Formula, Symmetry, Theory, Remark, Result
InAu3, "Fm-3m, no. 225", PBEsol+SOC, doubtful: it includes the strain energy of another functional's geometry, energy of mixing from Au and In in the Im-3m structure -115.0 meV/atom
A15 Nb3Sn, Pm-3n, r2SCAN, -, density of states within about 0.4 eV of the Fermi level 1.083 states/eV per atom